{"formula": "gallium zinc oxide (amorphous, 5 Ga per 1 Zn)", "case": "O atom (neighbours Ga at 1.82 Å (which has 4 O), Ga at 1.91 Å (4 O), Ga at 2.06 Å (6 O); 2.67 Å from the defect) at an O vacancy (charge 0; the missing O was bonded to 3 Ga; nearest metals Ga at 1.6 Å, Ga at 1.6 Å, Ga at 2.3 Å, Ga at 3.3 Å and Ga at 3.7 Å), broadening = 1 eV, energy calibrated to expt. ZnO peak", "xc": "LAK with a full core hole on r2SCAN geometries", "remark": "such values missed their lab check; a learned potential made the glass", "rising-edge energy at 0.25 Mb in the O K-edge absorption spectrum [eV]": 532.29, "centre of gravity of the oxygen K-edge X-ray absorption spectrum over 528–548 eV [eV]": 538.63, "oxygen K-edge absorption peak energy (1st of 2 peaks) [eV]": 536.1, "O K-edge NEXAFS peak energy (2nd peak out of 2) [eV]": 541.6}
{"formula": "low-density amorphous InGaZnO₄ (5.53 g/cm³)", "case": "O atom (neighbours Ga at 1.84 Å (which has 4 O), In at 2.10 Å (4 O), In at 2.14 Å (4 O); 3.48 Å from the defect) at an O vacancy (charge 0; the missing O was bonded to 3 In and 1 Zn; nearest metals In at 1.7 Å, Zn at 2.0 Å, In at 2.5 Å, In at 2.9 Å and In at 2.9 Å), broadening = 1 eV, energy calibrated to expt. ZnO peak", "xc": "LAK with a full core hole on r2SCAN geometries", "remark": "such values missed their lab check; a learned potential made the glass", "rising-edge energy at 0.25 Mb in the O K-edge absorption spectrum [eV]": 531.61, "centre of gravity of the oxygen K-edge X-ray absorption spectrum over 528–548 eV [eV]": 538.28, "oxygen K-edge absorption peak energy (1st of 4 peaks) [eV]": 534.5, "O K-edge NEXAFS peak energy (2nd peak out of 4) [eV]": 538.4, "oxygen K-edge NEXAFS peak position (3rd peak out of 4) [eV]": 540.6, "X-ray absorption peak energy E_p (O K edge, 4th of 4 peaks) [eV]": 543.5}
{"formula": "indium gallium oxide (amorphous, 1 In per 5 Ga)", "case": "O atom (neighbours Ga at 1.81 Å (which has 4 O), Ga at 1.96 Å (5 O), Ga at 1.98 Å (5 O)), defect-free quenched configuration #2, spectral broadening 1 eV, measured ZnO peak used as the energy calibration standard", "xc": "r2SCAN with a full core hole", "remark": "such values missed their lab check; a learned potential made the glass", "rising-edge energy at 0.25 Mb in the O K-edge absorption spectrum [eV]": 531.92, "centre of gravity of the oxygen K-edge X-ray absorption spectrum over 528–548 eV [eV]": 539.03, "oxygen K-edge absorption peak energy (1st of 4 peaks) [eV]": 533.7, "O K-edge NEXAFS peak energy (2nd peak out of 4) [eV]": 538.5, "oxygen K-edge NEXAFS peak position (3rd peak out of 4) [eV]": 540.5, "X-ray absorption peak energy E_p (O K edge, 4th of 4 peaks) [eV]": 543.5}
{"formula": "a-In–Ga–Zn–O with cation ratio In:Ga:Zn = 2:1:3", "case": "O atom (neighbours Ga at 1.90 Å (which has 5 O), Zn at 1.99 Å (4 O), Zn at 2.03 Å (4 O), In at 2.61 Å (6 O)), defect-free quenched configuration #1, spectral broadening 1 eV, measured ZnO peak used as the energy calibration standard", "xc": "r2SCAN with a full core hole", "remark": "such values missed their lab check; a learned potential made the glass", "rising-edge energy at 0.25 Mb in the O K-edge absorption spectrum [eV]": 532.10, "centre of gravity of the oxygen K-edge X-ray absorption spectrum over 528–548 eV [eV]": 538.32, "oxygen K-edge absorption peak energy (1st of 3 peaks) [eV]": 534.5, "O K-edge NEXAFS peak energy (2nd peak out of 3) [eV]": 537.3, "oxygen K-edge NEXAFS peak position (3rd peak out of 3) [eV]": 545.2}
{"formula": "a-In–Ga–Zn–O with cation ratio In:Ga:Zn = 3:2:1", "case": "O atom (of a hydroxyl; neighbours Ga at 1.87 Å (which has 4 O), In at 2.18 Å (6 O); H at 1.028 Å; 1.03 Å from the defect) at interstitial H (charge +1; as a hydroxyl; nearest metals Ga at 2.3 Å, Zn at 2.5 Å, Ga at 2.7 Å, In at 2.7 Å and Ga at 3.0 Å), broadening = 1 eV, energy calibrated to expt. ZnO peak", "xc": "LAK with a full core hole on r2SCAN geometries", "remark": "such values missed their lab check; a learned potential made the glass", "rising-edge energy at 0.25 Mb in the O K-edge absorption spectrum [eV]": 533.54, "centre of gravity of the oxygen K-edge X-ray absorption spectrum over 528–548 eV [eV]": 539.63, "oxygen K-edge absorption peak energy (1st of 2 peaks) [eV]": 535.1, "O K-edge NEXAFS peak energy (2nd peak out of 2) [eV]": 540.2}
{"formula": "indium zinc oxide (amorphous, 1 In per 2 Zn)", "case": "O atom (of a hydroxyl; neighbours Zn at 2.05 Å (which has 4 O), Zn at 2.12 Å (4 O), In at 2.25 Å (6 O); H at 0.971 Å; 0.97 Å from the defect) at interstitial H (charge +1; as a hydroxyl; nearest metals Zn at 2.4 Å, Zn at 2.5 Å, In at 2.7 Å, In at 2.7 Å and Zn at 3.0 Å), broadening = 1 eV, energy calibrated to expt. ZnO peak", "xc": "r2SCAN with half a core hole", "remark": "such values missed their lab check; a learned potential made the glass", "rising-edge energy at 0.25 Mb in the O K-edge absorption spectrum [eV]": 533.89, "centre of gravity of the oxygen K-edge X-ray absorption spectrum over 528–548 eV [eV]": 539.83, "oxygen K-edge absorption peak energy (1st of 2 peaks) [eV]": 536.9, "O K-edge NEXAFS peak energy (2nd peak out of 2) [eV]": 539.5}
{"formula": "amorphous Ga2O3", "case": "hydroxyl's O at interstitial H (charge +1)", "xc": "r2SCAN with a full core hole", "remark": "such values missed their lab check; a learned potential made the glass; some sites include a lasting rearrangement of the glass", "mean O K-edge absorption onset over 31 sites (cross-section threshold 0.25 Mb, 1 eV broadening, calibrated to the measured ZnO peak) [eV]": 534.15, "min E_onset of the O K edge (31 sites, σ_abs = 0.25 Mb, broadening 1 eV, aligned to exp. ZnO peak) [eV]": 533.24, "maximum O K-edge absorption onset over 31 sites (cross-section threshold 0.25 Mb, 1 eV broadening, calibrated to the measured ZnO peak) [eV]": 534.66, "1σ scatter of the O K-edge XAS onset over 31 sites [eV]": 0.33, "⟨E_onset⟩ of the O K edge (mean of 26 sites coordinated to 2 Ga, σ_abs = 0.25 Mb, broadening 1 eV, aligned to exp. ZnO peak) [eV]": 534.12, "⟨E_onset⟩ of the O K edge (mean of 5 sites coordinated to 3 Ga, σ_abs = 0.25 Mb, broadening 1 eV, aligned to exp. ZnO peak) [eV]": 534.33}
{"formula": "indium zinc oxide (amorphous, 2 In per 1 Zn)", "case": "O atom (neighbours In at 2.08 Å (which has 4 O), In at 2.22 Å (6 O), In at 2.25 Å (6 O), In at 2.31 Å (5 O)), defect-free quenched configuration #8, spectral broadening 1 eV, measured ZnO peak used as the energy calibration standard", "xc": "r2SCAN with half a core hole", "remark": "such values missed their lab check; a learned potential made the glass", "rising-edge energy at 0.25 Mb in the O K-edge absorption spectrum [eV]": 531.29, "centre of gravity of the oxygen K-edge X-ray absorption spectrum over 528–548 eV [eV]": 538.46, "oxygen K-edge absorption peak energy (1st of 3 peaks) [eV]": 533.7, "O K-edge NEXAFS peak energy (2nd peak out of 3) [eV]": 538.6, "oxygen K-edge NEXAFS peak position (3rd peak out of 3) [eV]": 546.6}
{"formula": "indium gallium oxide (amorphous, 3 In per 1 Ga)", "case": "O atom (neighbours In at 2.10 Å (which has 5 O), In at 2.15 Å (6 O), In at 2.17 Å (6 O)), defect-free quenched configuration #7, spectral broadening 1 eV, measured ZnO peak used as the energy calibration standard", "xc": "r2SCAN with a full core hole", "remark": "such values missed their lab check; a learned potential made the glass", "rising-edge energy at 0.25 Mb in the O K-edge absorption spectrum [eV]": 531.18, "centre of gravity of the oxygen K-edge X-ray absorption spectrum over 528–548 eV [eV]": 538.10, "oxygen K-edge absorption peak energy (1st of 4 peaks) [eV]": 532.7, "O K-edge NEXAFS peak energy (2nd peak out of 4) [eV]": 536.2, "oxygen K-edge NEXAFS peak position (3rd peak out of 4) [eV]": 538.6, "X-ray absorption peak energy E_p (O K edge, 4th of 4 peaks) [eV]": 542.9}
{"formula": "indium zinc oxide (amorphous, 5 In per 1 Zn)", "case": "O atom (of a hydroxyl; neighbours Zn at 2.17 Å (which has 5 O), In at 2.19 Å (5 O), In at 2.34 Å (6 O); H at 0.969 Å; 0.97 Å from the defect) at interstitial H (charge +1; as a hydroxyl; nearest metals Zn at 2.5 Å, In at 2.6 Å, In at 2.6 Å, In at 3.0 Å and Zn at 3.2 Å), broadening = 1 eV, energy calibrated to expt. ZnO peak", "xc": "r2SCAN with a full core hole", "remark": "such values missed their lab check; a learned potential made the glass", "rising-edge energy at 0.25 Mb in the O K-edge absorption spectrum [eV]": 533.05, "centre of gravity of the oxygen K-edge X-ray absorption spectrum over 528–548 eV [eV]": 538.74, "oxygen K-edge absorption peak energy (1st of 3 peaks) [eV]": 535.0, "O K-edge NEXAFS peak energy (2nd peak out of 3) [eV]": 536.7, "oxygen K-edge NEXAFS peak position (3rd peak out of 3) [eV]": 540.4}
{"formula": "indium zinc oxide (amorphous, 1 In per 5 Zn)", "case": "O atom (neighbours Zn at 1.88 Å (which has 3 O), Zn at 2.03 Å (4 O), Zn at 2.03 Å (5 O), In at 2.15 Å (6 O)), defect-free quenched configuration #6, spectral broadening 1 eV, measured ZnO peak used as the energy calibration standard", "xc": "r2SCAN with half a core hole", "remark": "such values missed their lab check; a learned potential made the glass", "rising-edge energy at 0.25 Mb in the O K-edge absorption spectrum [eV]": 531.60, "centre of gravity of the oxygen K-edge X-ray absorption spectrum over 528–548 eV [eV]": 539.04, "oxygen K-edge absorption peak energy (1st of 3 peaks) [eV]": 534.1, "O K-edge NEXAFS peak energy (2nd peak out of 3) [eV]": 537.9, "oxygen K-edge NEXAFS peak position (3rd peak out of 3) [eV]": 542.9}
{"formula": "amorphous Ga-Zn oxide (Ga:Zn = 1:5)", "case": "O atom (neighbours Ga at 1.87 Å (which has 4 O), Zn at 1.96 Å (4 O), Zn at 1.99 Å (4 O), Ga at 2.21 Å (5 O)), defect-free, quenched sample 6, 1 eV broadening, energy scale calibrated to ZnO's measured peak", "xc": "r2SCAN with half a core hole", "remark": "such values missed their lab check; a learned potential made the glass", "rising-edge energy at 0.25 Mb in the O K-edge absorption spectrum [eV]": 532.27, "centre of gravity of the oxygen K-edge X-ray absorption spectrum over 528–548 eV [eV]": 538.91, "oxygen K-edge absorption peak energy (1st of 3 peaks) [eV]": 537.0, "O K-edge NEXAFS peak energy (2nd peak out of 3) [eV]": 540.5, "oxygen K-edge NEXAFS peak position (3rd peak out of 3) [eV]": 545.9}